Relaxed structures from a DFT study of these cases:
- a 2-atom Nb cluster on α-cristobalite SiO2(101) with 4.9 single silanols per nm²
- a single Nb adatom on α-cristobalite SiO2(101) with 4.9 single silanols per nm²
- a 3-atom Nb cluster on α-cristobalite SiO2(101) with 4.9 single silanols per nm²
- a 4-atom Nb cluster on α-cristobalite SiO2(101) with 4.9 single silanols per nm²
- a 5-atom Nb cluster on α-cristobalite SiO2(101) with 4.9 single silanols per nm²
- a 6-atom Nb cluster on α-cristobalite SiO2(101) with 4.9 single silanols per nm²

They can include metastable forms and reference structures, such as a clean host or a free molecule. Learned potentials proposed many of the starting structures, and made any amorphous part.

A slab (H16NbO64Si32, net moment 5 μB), relaxed in r2SCAN+rVV10 with the first 40 atoms held:
113
Lattice="12.8567 0 0 -2.0524 12.6918 0 0 0 26.8" pbc="T T F"
H 7.08 2.814 2
H 3.353 5.987 2
H -0.375 9.16 2
H 8.755 12.333 2
H 1.73 0.184 2.474
H 10.859 3.357 2.474
H 7.132 6.53 2.474
H 3.405 9.703 2.474
O 5.86 1.102 3.332
O 2.133 4.275 3.332
O 11.262 7.448 3.332
O 7.535 10.621 3.332
Si 6.589 2.542 3.355
Si 2.862 5.715 3.355
Si -0.866 8.888 3.355
Si 8.264 12.061 3.355
Si 2.254 0.294 3.843
O 9.267 0.518 3.774
Si 11.383 3.467 3.843
O 5.539 3.691 3.774
Si 7.656 6.64 3.843
O 1.812 6.864 3.774
Si 3.929 9.813 3.843
O 10.941 10.037 3.774
O 0 2.816 3.898
O 9.129 5.989 3.898
O 5.402 9.162 3.898
O 1.675 12.335 3.898
Si 5.232 0.017 4.345
O 2.383 1.84 4.29
Si 1.505 3.19 4.345
O 11.512 5.013 4.29
Si 10.634 6.363 4.345
O 7.785 8.186 4.29
Si 6.907 9.536 4.345
O 4.058 11.359 4.29
O 7.806 2.578 4.414
O 4.078 5.75 4.414
O 0.351 8.923 4.414
O 9.48 12.096 4.414
Si 9.108 1.721 4.846
O 10.408 2.678 4.864
Si 5.377 4.889 4.853
O 6.678 5.848 4.865
Si 1.652 8.067 4.859
O 2.955 9.021 4.863
Si 10.774 11.237 4.85
O -0.775 12.187 4.865
O 5.275 0.644 5.831
O 1.526 3.83 5.826
O 10.659 7.011 5.821
O 6.909 10.175 5.827
O 8.933 1.14 6.342
O 5.187 4.294 6.344
O 10.516 10.662 6.335
O 1.489 7.516 6.373
O 9.175 5.372 7.229
O 1.74 11.679 7.221
Si 4.59 0.392 7.268
O 0.094 2.166 7.259
Si 0.875 3.585 7.279
Si 9.984 6.774 7.262
O 5.491 8.523 7.295
Si 6.272 9.942 7.285
O 3.583 1.612 7.587
O -0.14 4.794 7.622
O 8.978 7.989 7.599
O 5.253 11.148 7.637
Si 9.432 1.39 7.861
Si 5.668 4.492 7.879
Si 1.933 7.735 7.919
Si 11.053 10.851 7.85
O -0.339 10.202 7.971
O 10.883 0.75 8.13
O 7.148 3.898 8.118
O 9.56 2.958 8.207
O 5.773 6.065 8.232
O 3.411 7.136 8.198
O -1.655 12.414 8.229
O 2.021 9.297 8.32
O 5.745 0.401 8.411
Si 12.438 1.105 8.38
O 2.046 3.602 8.396
Si 8.689 4.309 8.357
O 11.143 6.774 8.39
Si 4.974 7.45 8.396
O 7.447 9.984 8.388
Si 1.159 10.669 8.36
Si 5.066 12.312 8.735
O 8.347 0.658 8.814
Si 3.353 2.713 8.754
O 4.629 3.709 8.839
Si -0.386 5.926 8.757
O 0.882 6.923 8.844
Si 8.752 9.105 8.752
O 10.035 10.081 8.848
O 8.904 4.961 9.833
O 1.213 11.466 9.769
O -0.199 1.748 9.857
O 5.277 8.046 9.899
H 3.296 1.043 10.245
H 0.699 1.693 10.211
O 3.017 1.965 10.156
H 9.804 4.913 10.183
O -0.751 5.233 10.183
H 6.212 8.082 10.165
O 8.357 8.387 10.161
O 4.979 11.569 10.205
H 8.832 7.592 10.42
H -0.262 4.45 10.451
H 1.74 11.075 10.528
Nb 3.811 9.731 11.002
H 5.053 12.127 10.991

A slab (H16NbO64Si32, net moment 5 μB), relaxed in r2SCAN+rVV10 with the first 40 atoms held:
113
Lattice="12.8567 0 0 -2.0524 12.6918 0 0 0 26.8" pbc="T T F"
H 7.08 2.814 2
H 3.353 5.987 2
H -0.375 9.16 2
H 8.755 12.333 2
H 1.73 0.184 2.474
H 10.859 3.357 2.474
H 7.132 6.53 2.474
H 3.405 9.703 2.474
O 5.86 1.102 3.332
O 2.133 4.275 3.332
O 11.262 7.448 3.332
O 7.535 10.621 3.332
Si 6.589 2.542 3.355
Si 2.862 5.715 3.355
Si -0.866 8.888 3.355
Si 8.264 12.061 3.355
Si 2.254 0.294 3.843
O 9.267 0.518 3.774
Si 11.383 3.467 3.843
O 5.539 3.691 3.774
Si 7.656 6.64 3.843
O 1.812 6.864 3.774
Si 3.929 9.813 3.843
O 10.941 10.037 3.774
O 0 2.816 3.898
O 9.129 5.989 3.898
O 5.402 9.162 3.898
O 1.675 12.335 3.898
Si 5.232 0.017 4.345
O 2.383 1.84 4.29
Si 1.505 3.19 4.345
O 11.512 5.013 4.29
Si 10.634 6.363 4.345
O 7.785 8.186 4.29
Si 6.907 9.536 4.345
O 4.058 11.359 4.29
O 7.806 2.578 4.414
O 4.078 5.75 4.414
O 0.351 8.923 4.414
O 9.48 12.096 4.414
Si 10.774 11.236 4.849
Si 9.107 1.719 4.852
O 10.408 2.676 4.866
Si 5.378 4.893 4.857
O 6.681 5.848 4.864
Si 1.65 8.066 4.855
O 2.954 9.021 4.866
O -0.775 12.187 4.867
O 5.238 0.641 5.835
O 1.533 3.824 5.828
O 10.666 7.005 5.824
O 6.944 10.185 5.82
O 10.522 10.645 6.328
O 8.931 1.141 6.352
O 5.195 4.337 6.364
O 1.459 7.508 6.36
O 9.247 5.304 7.229
O 5.52 8.474 7.206
Si 4.595 0.391 7.295
O 0.135 2.122 7.255
Si 0.891 3.554 7.282
Si 10.011 6.731 7.267
Si 6.294 9.895 7.26
O 1.75 11.671 7.272
O -0.145 4.746 7.629
O 8.975 7.916 7.621
O 5.253 11.077 7.626
O 3.605 1.603 7.674
Si 11.065 10.81 7.842
Si 9.442 1.338 7.879
Si 5.69 4.528 7.897
Si 1.945 7.692 7.895
O -0.326 10.149 7.956
O 10.911 0.722 8.11
O 7.166 3.916 8.112
O 3.428 7.093 8.103
O -1.634 12.366 8.238
O 9.541 2.896 8.277
O 5.803 6.09 8.307
O 2.05 9.247 8.331
O 5.797 0.391 8.385
Si 12.466 1.065 8.375
O 2.055 3.593 8.402
Si 8.712 4.278 8.372
O 11.176 6.755 8.39
Si 4.97 7.469 8.361
O 7.45 9.923 8.387
Si 1.173 10.606 8.353
Si 5.074 12.245 8.723
O 8.395 0.536 8.824
Si 3.376 2.747 8.807
Si -0.365 5.888 8.758
O 0.916 6.873 8.837
Si 8.762 9.051 8.759
O 10.045 10.032 8.832
O 4.656 3.738 8.852
O 8.927 4.971 9.831
O 5.161 8.227 9.799
O 1.248 11.366 9.779
O -0.169 1.71 9.851
H 0.726 1.646 10.212
O 3.016 2.109 10.25
H 9.818 4.898 10.199
O -0.727 5.208 10.191
H 6.042 8.155 10.193
O 8.399 8.353 10.184
H 4.87 10.53 10.179
O 4.854 11.501 10.19
H 8.786 7.492 10.372
H -0.245 4.416 10.451
H 1.458 10.922 10.609
H 3.652 1.505 10.683
Nb 3.641 12.477 11.847

A slab (H16NbO64Si32, net moment 5 μB), relaxed in r2SCAN+rVV10 with the first 40 atoms held:
113
Lattice="12.8567 0 0 -2.0524 12.6918 0 0 0 26.8" pbc="T T F"
H 7.08 2.814 2
H 3.353 5.987 2
H -0.375 9.16 2
H 8.755 12.333 2
H 1.73 0.184 2.474
H 10.859 3.357 2.474
H 7.132 6.53 2.474
H 3.405 9.703 2.474
O 5.86 1.102 3.332
O 2.133 4.275 3.332
O 11.262 7.448 3.332
O 7.535 10.621 3.332
Si 6.589 2.542 3.355
Si 2.862 5.715 3.355
Si -0.866 8.888 3.355
Si 8.264 12.061 3.355
Si 2.254 0.294 3.843
O 9.267 0.518 3.774
Si 11.383 3.467 3.843
O 5.539 3.691 3.774
Si 7.656 6.64 3.843
O 1.812 6.864 3.774
Si 3.929 9.813 3.843
O 10.941 10.037 3.774
O 0 2.816 3.898
O 9.129 5.989 3.898
O 5.402 9.162 3.898
O 1.675 12.335 3.898
Si 5.232 0.017 4.345
O 2.383 1.84 4.29
Si 1.505 3.19 4.345
O 11.512 5.013 4.29
Si 10.634 6.363 4.345
O 7.785 8.186 4.29
Si 6.907 9.536 4.345
O 4.058 11.359 4.29
O 7.806 2.578 4.414
O 4.078 5.75 4.414
O 0.351 8.923 4.414
O 9.48 12.096 4.414
Si 9.105 1.718 4.85
Si 10.783 11.239 4.848
O 10.405 2.679 4.866
Si 5.377 4.891 4.851
O 6.681 5.846 4.867
Si 1.647 8.064 4.854
O 2.953 9.016 4.866
O -0.775 12.198 4.862
O 5.259 0.662 5.824
O 1.537 3.845 5.818
O 10.616 7.009 5.826
O 6.936 10.154 5.836
O 8.923 1.128 6.343
O 5.192 4.298 6.344
O 1.423 7.489 6.347
O 10.616 10.66 6.342
O 0.043 2.212 7.218
Si 4.604 0.412 7.273
Si 0.855 3.611 7.255
O 9.186 5.41 7.334
Si 9.983 6.828 7.296
O 5.448 8.553 7.295
Si 6.28 9.943 7.295
O 1.794 11.674 7.253
O 3.572 1.61 7.611
O -0.15 4.828 7.587
O 5.284 11.181 7.6
O 8.986 8.036 7.665
Si 9.418 1.349 7.869
Si 5.655 4.518 7.879
Si 1.942 7.676 7.871
Si -1.745 10.915 7.864
O 3.409 7.031 8.036
O 10.887 0.74 8.121
O 7.131 3.895 8.133
O -0.286 10.278 8.121
O 9.541 2.932 8.195
O 5.792 6.087 8.23
O -1.6 12.492 8.187
Si 12.432 1.143 8.349
O 2.083 9.239 8.256
O 5.768 0.455 8.398
O 2.011 3.602 8.388
Si 8.674 4.273 8.352
O 11.179 6.833 8.38
Si 4.933 7.453 8.369
O 7.426 9.962 8.432
Si 1.264 10.626 8.38
Si 3.333 2.742 8.747
Si -0.384 5.941 8.742
O 8.361 0.609 8.843
O 4.606 3.74 8.829
Si 8.796 9.177 8.82
O 10.037 10.21 8.826
Si 5.043 12.292 8.753
O 0.912 6.901 8.854
O -0.207 1.807 9.82
O 5.125 8.098 9.847
O 1.488 11.292 9.849
O 8.888 4.831 9.906
O -0.804 5.205 10.137
H 0.689 1.746 10.179
O 2.981 2.043 10.174
H 9.809 5.025 10.16
H 2.383 11.223 10.208
O 4.703 11.58 10.175
O 8.748 8.577 10.312
H 3.424 1.217 10.394
H -0.378 4.369 10.354
H 5.201 10.791 10.415
H 5.542 7.511 10.514
H 8.056 7.943 10.579
Nb 7.301 5.499 11.379

A slab (H16NbO64Si32, net moment 5 μB), relaxed in r2SCAN+rVV10 with the first 40 atoms held:
113
Lattice="12.8567 0 0 -2.0524 12.6918 0 0 0 26.8" pbc="T T F"
H 7.08 2.814 2
H 3.353 5.987 2
H -0.375 9.16 2
H 8.755 12.333 2
H 1.73 0.184 2.474
H 10.859 3.357 2.474
H 7.132 6.53 2.474
H 3.405 9.703 2.474
O 5.86 1.102 3.332
O 2.133 4.275 3.332
O 11.262 7.448 3.332
O 7.535 10.621 3.332
Si 6.589 2.542 3.355
Si 2.862 5.715 3.355
Si -0.866 8.888 3.355
Si 8.264 12.061 3.355
Si 2.254 0.294 3.843
O 9.267 0.518 3.774
Si 11.383 3.467 3.843
O 5.539 3.691 3.774
Si 7.656 6.64 3.843
O 1.812 6.864 3.774
Si 3.929 9.813 3.843
O 10.941 10.037 3.774
O 0 2.816 3.898
O 9.129 5.989 3.898
O 5.402 9.162 3.898
O 1.675 12.335 3.898
Si 5.232 0.017 4.345
O 2.383 1.84 4.29
Si 1.505 3.19 4.345
O 11.512 5.013 4.29
Si 10.634 6.363 4.345
O 7.785 8.186 4.29
Si 6.907 9.536 4.345
O 4.058 11.359 4.29
O 7.806 2.578 4.414
O 4.078 5.75 4.414
O 0.351 8.923 4.414
O 9.48 12.096 4.414
Si 5.371 4.889 4.848
Si 9.104 1.72 4.857
O 10.408 2.675 4.865
O 6.681 5.839 4.868
Si 1.653 8.065 4.851
O 2.954 9.022 4.866
Si 10.781 11.24 4.856
O -0.773 12.194 4.864
O 5.266 0.663 5.822
O 1.548 3.843 5.818
O 10.631 6.966 5.846
O 6.941 10.176 5.825
O 5.1 4.301 6.324
O 8.919 1.156 6.36
O 1.477 7.488 6.352
O 10.605 10.685 6.365
O 0.112 2.144 7.202
O 1.798 11.656 7.227
Si 4.615 0.391 7.267
Si 0.898 3.557 7.257
Si 10.017 6.744 7.322
O 5.564 8.465 7.251
Si 6.305 9.905 7.28
O 9.245 5.33 7.391
O 3.578 1.575 7.623
O -0.134 4.75 7.618
O 5.259 11.087 7.629
O 9.035 7.967 7.688
Si 5.666 4.457 7.83
Si 9.406 1.345 7.896
O 7.128 3.786 7.897
Si 2.011 7.691 7.869
Si -1.751 10.887 7.896
O 10.891 0.745 8.102
O 3.479 7.073 8.085
O -0.278 10.268 8.115
O 5.837 6.013 8.226
O 9.511 2.899 8.325
O 2.103 9.249 8.267
O -1.633 12.452 8.294
O 5.781 0.411 8.388
Si 12.43 1.132 8.356
O 2.052 3.581 8.386
Si 8.595 4.234 8.405
O 11.239 6.771 8.396
Si 5.034 7.405 8.364
O 7.469 9.952 8.399
Si 1.271 10.628 8.37
Si -0.294 5.916 8.717
O 8.38 0.518 8.835
Si 3.365 2.711 8.759
O 4.649 3.69 8.831
O 0.98 6.886 8.831
Si 8.794 9.117 8.81
Si 5.043 12.233 8.756
O 10.07 10.112 8.859
O -0.23 1.887 9.795
O 5.243 8.047 9.843
O 1.49 11.313 9.833
O 8.423 4.803 9.9
H 0.653 1.812 10.183
O 2.997 2.018 10.185
H -0.519 4.192 10.17
O -0.512 5.164 10.184
H 6.126 7.955 10.225
H 2.388 11.255 10.187
O 4.675 11.549 10.188
O 8.439 8.484 10.258
H 3.404 1.169 10.388
H 9.161 5.151 10.44
H 5.153 10.754 10.441
H 9.101 7.918 10.705
Nb 11.156 6.232 11.781

A slab (H16NbO64Si32, net moment 3 μB), relaxed in r2SCAN+rVV10 with the first 40 atoms held:
113
Lattice="12.8567 0 0 -2.0524 12.6918 0 0 0 26.8" pbc="T T F"
H 7.08 2.814 2
H 3.353 5.987 2
H -0.375 9.16 2
H 8.755 12.333 2
H 1.73 0.184 2.474
H 10.859 3.357 2.474
H 7.132 6.53 2.474
H 3.405 9.703 2.474
O 5.86 1.102 3.332
O 2.133 4.275 3.332
O 11.262 7.448 3.332
O 7.535 10.621 3.332
Si 6.589 2.542 3.355
Si 2.862 5.715 3.355
Si -0.866 8.888 3.355
Si 8.264 12.061 3.355
Si 2.254 0.294 3.843
O 9.267 0.518 3.774
Si 11.383 3.467 3.843
O 5.539 3.691 3.774
Si 7.656 6.64 3.843
O 1.812 6.864 3.774
Si 3.929 9.813 3.843
O 10.941 10.037 3.774
O 0 2.816 3.898
O 9.129 5.989 3.898
O 5.402 9.162 3.898
O 1.675 12.335 3.898
Si 5.232 0.017 4.345
O 2.383 1.84 4.29
Si 1.505 3.19 4.345
O 11.512 5.013 4.29
Si 10.634 6.363 4.345
O 7.785 8.186 4.29
Si 6.907 9.536 4.345
O 4.058 11.359 4.29
O 7.806 2.578 4.414
O 4.078 5.75 4.414
O 0.351 8.923 4.414
O 9.48 12.096 4.414
Si 5.373 4.891 4.848
Si 9.106 1.718 4.86
O 10.403 2.681 4.862
O 6.681 5.841 4.867
Si 1.653 8.068 4.85
O 2.955 9.021 4.864
Si 10.778 11.238 4.857
O -0.772 12.189 4.862
O 5.253 0.665 5.822
O 1.52 3.86 5.812
O 10.661 6.96 5.847
O 6.932 10.167 5.828
O 5.132 4.312 6.338
O 10.58 10.657 6.349
O 8.929 1.156 6.365
O 1.475 7.508 6.357
O 0.045 2.133 7.127
Si 0.82 3.537 7.224
O 5.526 8.464 7.246
O 1.788 11.639 7.208
Si 4.609 0.368 7.265
O 9.181 5.335 7.304
Si 9.994 6.734 7.294
Si 6.278 9.9 7.273
O 3.558 1.536 7.648
O -0.162 4.759 7.64
O 9 7.96 7.616
O 5.238 11.085 7.618
Si 9.419 1.327 7.907
Si 5.638 4.482 7.863
Si 1.961 7.716 7.887
Si 11.065 10.892 7.882
O 7.101 3.83 8.031
O 10.892 0.744 8.143
O 3.427 7.095 8.134
O -0.318 10.258 8.096
O -1.663 12.447 8.247
O 9.471 2.891 8.331
O 2.002 3.529 8.35
O 5.779 6.035 8.278
O 2.063 9.269 8.305
O 5.774 0.404 8.382
Si 12.447 1.17 8.397
Si 8.621 4.255 8.373
O 11.15 6.73 8.437
Si 4.982 7.437 8.384
O 7.439 9.938 8.398
Si 1.219 10.645 8.364
Si 3.34 2.694 8.744
Si -0.35 5.914 8.746
O 8.366 0.512 8.833
O 4.599 3.693 8.828
O 0.897 6.929 8.82
Si 8.767 9.09 8.758
O 10.032 10.088 8.84
Si 5.033 12.224 8.755
O -0.054 1.917 9.735
O 8.759 5.002 9.821
O 5.21 8.115 9.847
O 1.394 11.385 9.807
O 2.967 2.046 10.213
O -0.503 5.133 10.192
H 6.118 8.1 10.178
O 8.425 8.355 10.173
H 2.285 11.377 10.181
O 4.664 11.531 10.18
H 2.89 1.08 10.255
H 8.782 7.469 10.302
H 5.048 10.671 10.378
H 8.672 4.454 10.605
Nb 0.99 3.447 10.68
H -0.808 5.576 10.99
H 0.449 3.884 12.369

A slab (H16NbO64Si32, net moment 5 μB), relaxed in PBEsol with the first 40 atoms held:
113
Lattice="12.8567 0 0 -2.0524 12.6918 0 0 0 26.8" pbc="T T F"
H 7.08 2.814 2
H 3.353 5.987 2
H -0.375 9.16 2
H 8.755 12.333 2
H 1.73 0.184 2.474
H 10.859 3.357 2.474
H 7.132 6.53 2.474
H 3.405 9.703 2.474
O 5.86 1.102 3.332
O 2.133 4.275 3.332
O 11.262 7.448 3.332
O 7.535 10.621 3.332
Si 6.589 2.542 3.355
Si 2.862 5.715 3.355
Si -0.866 8.888 3.355
Si 8.264 12.061 3.355
Si 2.254 0.294 3.843
O 9.267 0.518 3.774
Si 11.383 3.467 3.843
O 5.539 3.691 3.774
Si 7.656 6.64 3.843
O 1.812 6.864 3.774
Si 3.929 9.813 3.843
O 10.941 10.037 3.774
O 0 2.816 3.898
O 9.129 5.989 3.898
O 5.402 9.162 3.898
O 1.675 12.335 3.898
Si 5.232 0.017 4.345
O 2.383 1.84 4.29
Si 1.505 3.19 4.345
O 11.512 5.013 4.29
Si 10.634 6.363 4.345
O 7.785 8.186 4.29
Si 6.907 9.536 4.345
O 4.058 11.359 4.29
O 7.806 2.578 4.414
O 4.078 5.75 4.414
O 0.351 8.923 4.414
O 9.48 12.096 4.414
Si 9.108 1.716 4.864
O 10.41 2.68 4.881
Si 5.379 4.89 4.868
O 6.687 5.846 4.882
Si 1.649 8.062 4.87
O 2.959 9.016 4.881
Si 10.787 11.241 4.861
O -0.768 12.202 4.877
O 5.264 0.662 5.83
O 1.542 3.849 5.822
O 10.603 7.001 5.839
O 6.935 10.14 5.85
O 8.93 1.134 6.371
O 5.196 4.309 6.377
O 1.418 7.508 6.38
O 10.629 10.683 6.373
O 0.019 2.214 7.214
Si 4.6 0.403 7.28
Si 0.844 3.612 7.258
Si 9.965 6.834 7.316
O 5.43 8.538 7.324
Si 6.273 9.928 7.314
O 1.797 11.654 7.26
O 9.156 5.415 7.369
O 3.549 1.598 7.602
O -0.169 4.834 7.574
O 5.268 11.174 7.599
O 8.974 8.055 7.686
Si 9.401 1.353 7.914
Si 5.631 4.517 7.932
Si 1.914 7.682 7.923
Si -1.754 10.949 7.909
O 3.383 7.035 8.106
O 10.876 0.758 8.204
O 7.111 3.895 8.214
O -0.296 10.312 8.209
O 9.52 2.938 8.254
O 5.764 6.085 8.31
O 2.055 9.241 8.344
O -1.603 12.527 8.254
O 5.761 0.469 8.414
Si 12.425 1.184 8.399
O 1.997 3.609 8.402
Si 8.657 4.288 8.415
O 11.165 6.849 8.404
Si 4.912 7.464 8.435
Si 1.265 10.654 8.44
O 7.408 9.967 8.47
Si 3.303 2.713 8.76
Si -0.415 5.921 8.759
Si 5.024 12.272 8.77
O 8.347 0.591 8.886
O 4.581 3.712 8.874
O 0.884 6.884 8.904
Si 8.788 9.186 8.861
O 10.015 10.243 8.863
O -0.174 1.903 9.85
O 5.11 8.126 9.913
O 1.538 11.372 9.887
O 8.938 4.849 9.969
O 11.977 5.135 10.126
H 0.759 1.863 10.154
O 2.909 1.974 10.168
H 9.893 5.022 10.181
H 2.473 11.34 10.183
O 4.639 11.533 10.18
H 3.25 1.067 10.295
H -0.525 4.232 10.251
O 8.765 8.602 10.364
H 5.058 10.67 10.355
H 5.639 7.557 10.542
H 8.1 7.917 10.636
Nb 7.398 5.601 11.361

A slab (H16NbO64Si32, net moment 5 μB), relaxed in rev-vdW-DF2 with the first 40 atoms held:
113
Lattice="12.8567 0 0 -2.0524 12.6918 0 0 0 26.8" pbc="T T F"
H 7.08 2.814 2
H 3.353 5.987 2
H -0.375 9.16 2
H 8.755 12.333 2
H 1.73 0.184 2.474
H 10.859 3.357 2.474
H 7.132 6.53 2.474
H 3.405 9.703 2.474
O 5.86 1.102 3.332
O 2.133 4.275 3.332
O 11.262 7.448 3.332
O 7.535 10.621 3.332
Si 6.589 2.542 3.355
Si 2.862 5.715 3.355
Si -0.866 8.888 3.355
Si 8.264 12.061 3.355
Si 2.254 0.294 3.843
O 9.267 0.518 3.774
Si 11.383 3.467 3.843
O 5.539 3.691 3.774
Si 7.656 6.64 3.843
O 1.812 6.864 3.774
Si 3.929 9.813 3.843
O 10.941 10.037 3.774
O 0 2.816 3.898
O 9.129 5.989 3.898
O 5.402 9.162 3.898
O 1.675 12.335 3.898
Si 5.232 0.017 4.345
O 2.383 1.84 4.29
Si 1.505 3.19 4.345
O 11.512 5.013 4.29
Si 10.634 6.363 4.345
O 7.785 8.186 4.29
Si 6.907 9.536 4.345
O 4.058 11.359 4.29
O 7.806 2.578 4.414
O 4.078 5.75 4.414
O 0.351 8.923 4.414
O 9.48 12.096 4.414
Si 9.107 1.714 4.869
O 10.412 2.679 4.891
Si 5.378 4.887 4.871
O 6.689 5.847 4.893
Si 1.648 8.06 4.874
O 2.961 9.016 4.891
Si 10.785 11.236 4.867
O -0.766 12.2 4.888
O 5.262 0.668 5.834
O 1.541 3.853 5.826
O 10.611 7.015 5.837
O 6.939 10.155 5.849
O 8.914 1.117 6.371
O 5.183 4.285 6.371
O 1.408 7.482 6.376
O 10.611 10.654 6.37
O 0.049 2.192 7.228
Si 4.603 0.405 7.289
Si 0.853 3.607 7.268
Si 9.978 6.828 7.318
O 5.453 8.528 7.317
Si 6.278 9.934 7.315
O 1.811 11.646 7.27
O 9.193 5.39 7.359
O 3.544 1.593 7.624
O -0.177 4.818 7.597
O 5.258 11.168 7.616
O 8.961 8.03 7.696
Si 9.426 1.323 7.905
Si 5.661 4.491 7.917
Si 1.945 7.65 7.909
Si -1.734 10.902 7.901
O 10.9 0.694 8.146
O 3.415 6.98 8.052
O 9.575 2.911 8.247
O 7.142 3.846 8.157
O -0.274 10.239 8.153
O -1.56 12.483 8.24
O 5.821 6.064 8.285
O 2.112 9.214 8.317
O 5.768 0.474 8.428
Si 12.445 1.131 8.385
O 2.009 3.618 8.416
Si 8.686 4.251 8.392
O 11.181 6.856 8.408
Si 4.938 7.43 8.408
Si 1.28 10.608 8.422
O 7.418 9.974 8.474
Si 3.318 2.722 8.78
Si -0.4 5.924 8.775
Si 5.031 12.276 8.789
O 8.37 0.581 8.896
O 4.611 3.708 8.882
O 0.918 6.868 8.909
Si 8.788 9.172 8.869
O 10.04 10.206 8.875
O -0.207 1.823 9.859
O 5.104 8.085 9.897
O 1.498 11.3 9.894
O 8.904 4.818 9.958
H 0.703 1.772 10.215
O 2.936 2.004 10.206
H 9.843 4.995 10.211
O 12 5.165 10.164
H 2.41 11.247 10.244
O 4.66 11.551 10.212
H -0.469 4.289 10.342
H 3.329 1.132 10.388
O 8.747 8.578 10.373
H 5.128 10.727 10.434
H 5.542 7.498 10.566
H 8.085 7.893 10.636
Nb 7.336 5.484 11.42

A slab (H16Nb2O64Si32), relaxed in r2SCAN+rVV10 with the first 40 atoms held:
114
Lattice="12.8567 0 0 -2.0524 12.6918 0 0 0 26.8" pbc="T T F"
H 7.08 2.814 2
H 3.353 5.987 2
H -0.375 9.16 2
H 8.755 12.333 2
H 1.73 0.184 2.474
H 10.859 3.357 2.474
H 7.132 6.53 2.474
H 3.405 9.703 2.474
O 5.86 1.102 3.332
O 2.133 4.275 3.332
O 11.262 7.448 3.332
O 7.535 10.621 3.332
Si 6.589 2.542 3.355
Si 2.862 5.715 3.355
Si -0.866 8.888 3.355
Si 8.264 12.061 3.355
Si 2.254 0.294 3.843
O 9.267 0.518 3.774
Si 11.383 3.467 3.843
O 5.539 3.691 3.774
Si 7.656 6.64 3.843
O 1.812 6.864 3.774
Si 3.929 9.813 3.843
O 10.941 10.037 3.774
O 0 2.816 3.898
O 9.129 5.989 3.898
O 5.402 9.162 3.898
O 1.675 12.335 3.898
Si 5.232 0.017 4.345
O 2.383 1.84 4.29
Si 1.505 3.19 4.345
O 11.512 5.013 4.29
Si 10.634 6.363 4.345
O 7.785 8.186 4.29
Si 6.907 9.536 4.345
O 4.058 11.359 4.29
O 7.806 2.578 4.414
O 4.078 5.75 4.414
O 0.351 8.923 4.414
O 9.48 12.096 4.414
Si 5.371 4.891 4.846
Si 10.783 11.24 4.846
Si 9.107 1.72 4.86
O 10.406 2.677 4.863
O 6.679 5.843 4.869
Si 1.646 8.06 4.852
O 2.954 9.014 4.865
O -0.773 12.196 4.865
O 5.29 0.655 5.823
O 1.463 3.884 5.807
O 10.664 6.98 5.832
O 6.962 10.157 5.838
O 5.111 4.304 6.325
O 1.423 7.476 6.337
O 10.622 10.654 6.347
O 8.957 1.149 6.369
O 0.103 2.173 7.208
O 1.897 11.578 7.212
Si 4.66 0.34 7.267
Si 0.861 3.613 7.282
Si 10.129 6.72 7.323
O 5.651 8.423 7.298
Si 6.354 9.875 7.301
O 9.356 5.309 7.41
O 3.591 1.486 7.633
O 9.092 7.928 7.689
O 5.305 11.039 7.674
O 7.189 3.801 7.841
Si 5.704 4.417 7.824
O -0.157 4.742 7.814
Si 2.01 7.604 7.839
Si -1.674 10.88 7.848
Si 9.453 1.331 7.906
O 3.506 6.987 7.886
O 10.938 0.729 8.136
O -0.215 10.239 8.076
O -1.564 12.444 8.211
Si 12.488 1.117 8.339
O 2.119 3.558 8.304
O 5.834 5.963 8.293
Si 5.009 7.346 8.315
O 2.155 9.165 8.257
Si 1.345 10.553 8.347
O 5.833 0.385 8.382
O 9.536 2.876 8.352
Si 8.646 4.231 8.406
O 11.379 6.844 8.359
O 7.531 9.912 8.422
Si 3.387 2.668 8.722
O 8.433 0.484 8.84
O 4.713 3.594 8.808
Si 8.891 9.118 8.757
O 10.149 10.117 8.843
Si 5.088 12.214 8.772
O 1.109 6.794 8.876
Si -0.188 5.811 9.104
O -0.065 1.776 9.81
O 5.139 8.045 9.793
O 1.541 11.241 9.812
O 8.434 4.819 9.89
H 0.344 3.709 10.11
H 0.823 1.587 10.151
O 2.989 2.004 10.161
H 2.443 11.219 10.162
O 4.717 11.545 10.213
O 0.412 4.66 10.32
O 8.809 8.463 10.28
H 3.441 1.189 10.4
H 9.238 5.143 10.391
H 5.184 10.739 10.449
Nb 10.902 7.217 10.464
H 4.751 7.561 10.527
H 8.021 7.943 10.484
Nb 11.677 5.384 11.539
